Simulation summary

Compound & Space group & Functional & Result \\
\hline
RbCdPuS3 & P2_1/m & r²SCAN+rVV10 & CBM effective mass 10.00 m_e \\
Ge2SiS6 & Ibam & r²SCAN shifted to the HSE06 gap & index of refraction for a-polarized light (589 nm) 2.44; refractive index along the b axis at 589 nm 2.41; RI at 589 nm (along c) 2.44 \\
SrMg5Al2 & Immm & r2SCAN & R at λ = 450 nm 73 %; R at λ = 550 nm 70 %; R at λ = 633 nm 68 %; R at λ = 650 nm 67 % \\
Sc5HfZn6 & Cmmm & r2SCAN & mean net atomic charge of Sc from Bader analysis 1.44 e; mean net atomic charge of Hf from Bader analysis 1.03 e; mean net atomic charge of Zn from Bader analysis -1.37 e \\
C13H14CdCl2N2 & P2/c & r²SCAN+rVV10 & E_above_hull 133 meV/atom; cohesive energy 4.78 eV/atom; density ρ 1.98 g/cm³ \\
TiFeSi & Pnma & r2SCAN & E_f -0.65 eV/atom \\
Y2AgGa2 & P4/mbm & r2SCAN & yttrium 4d occupation number per atom 2.1; yttrium 4d band centre (filled states only, Fermi level at zero) -1.74 eV; silver 4d occupation number per atom 9.7; silver 4d band centre (filled states only, Fermi level at zero) -4.92 eV; gallium 4s occupation number per atom 1.2; gallium 4s band centre (filled states only, Fermi level at zero) -6.38 eV \\
Ti2MoGa & P4/mmm & r2SCAN & average volume per atom 15.7 A^3/atom \\
C10H8Cl2N2S2Sn & C2/c & r²SCAN+rVV10 shifted to the HSE06 gap & direct optical absorption onset E_onset at 1 μm⁻¹ 3.61 eV; calculated optical absorption onset relative to Eg 0.15 eV; direct optical absorption onset E_onset at 10 μm⁻¹ 3.94 eV; direct absorption coefficient at 589 nm 0.00 per μm; ideal solar cell efficiency for a 0.5 μm thick absorber with direct absorption only 0.9 % \\
Cs3La2PuS6 & C2/m & r²SCAN+rVV10 & μ0M 0.15 T \\
ZrAgIn & P-6m2 & r2SCAN & E_f -0.25 eV/atom \\
La2Au3Al & Fmmm & r2SCAN & CIE 1976 lightness 80; CIELAB a* 0.00; b* value 12; C* (CIELAB color) 12 \\
VW8Mo4 & R-3m & r2SCAN & Im ε_inter at ħω = 3 eV 23; Im ε_inter at ħω = 5 eV 24 \\
Nb14MoPt & P4/mmm & r2SCAN & real relative permittivity (n² − k²) at 633 nm -10; ε″(633 nm) 29 \\
ZrTiAs & I4/mmm & r2SCAN & zz component of the Zr electric-field-gradient tensor in its principal axis system -5.99 ×10²¹ V/m²; (Vxx − Vyy)/Vzz at the Zr site 0.00; Zr quadrupolar coupling magnitude 25.5 MHz; highest Zr NQR frequency 7.65 MHz; zz component of the Ti electric-field-gradient tensor in its principal axis system -3.03 ×10²¹ V/m²; (Vxx − Vyy)/Vzz at the Ti site 0.04 \\
WPt14Cu & P4/mmm & r2SCAN & real relative permittivity (n² − k²) at 633 nm -24; ε″(633 nm) 29 \\